DFT results

* clean W(110) vs. amorphous SiO2 with 4.1 OH/nm², initial uptake of dimethylbis(methylcyclopentadienyl)hafnium with no inhibitor, under 10 Pa of precursor: transition-state theory on rev-vdW-DF2//r2SCAN+rVV10 (no better than guessing on published processes) (remark: this method missed its lab check on sticking probabilities; first steps on ideal surfaces, not a film's selectivity; one patch of a glass that a learned potential made; the slab has a lower form; this approach missed its lab check on selectivity; uptake on W(110) may be too high) log10 of the uptake rate on W(110) over that on SiO2 (150 °C) 1.4, log10 of the uptake rate on W(110) over that on SiO2 (250 °C) 2.3, log10 of the uptake rate on W(110) over that on SiO2 (350 °C) 2.9